compound & symmetry & case & functional & remark & γ$_{surf}$ [J/m^2] \\
\hline
NbH (001) & I4/mmm & slab thickness = 11.8 Å & DFT-PBEsol & - & 2.76 \\
FeCo$_2$Si$_6$ (10$\bar{1}$0) & P$\bar{3}$m1 & slab thickness = 6.5 Å & WC & doubtful: it includes the strain energy of another functional's geometry & 2.11 \\
hcp Re (11$\bar{2}$0) & - & slab thickness = 6.9 Å & EAM (force field) & - & 2.93 \\
Ge$_2$SiC (100) & Pmn2$_1$ & slab thickness = 7.7 Å & DFT-PBEsol & - & 1.41 \\
SnC (001) & Pnnm & slab thickness = 3.5 Å & PET-MAD-S 1.6 (machine-learned potential) & - & 0.55 \\
Li4NH & I41/a & (001) surface, 4.9 Å film & DFT-PBEsol & - & 0.84 \\
scotlandite (PbSO$_3$) & - & (010) slab, slab thickness = 8.0 Å & DFT-PBEsol & - & 0.43 \\
IrCoSi$_2$ (001) & P2$_1$ & slab thickness = 9.3 Å & DFT-PBE & - & 1.49 \\
B2 CoFe (110) & Pm$\bar{3}$m & slab thickness = 6.0 Å & DFT-PBEsol & doubtful: it includes the strain energy of another functional's geometry & 2.63 \\
Cd$_3$Zn$_2$S$_3$Se$_2$ (11$\bar{2}$0) & R3m & slab thickness = 8.1 Å & DFT (r2SCAN) & - & 0.38 \\
L10 NiFe (101) & P4/mmm & slab thickness = 10.3 Å & EAM (force field) & - & 1.54 \\
Al$_5$P$_4$As (100) & I$\bar{4}$ & slab thickness = 13.2 Å & DFT-PBE & - & 1.46 \\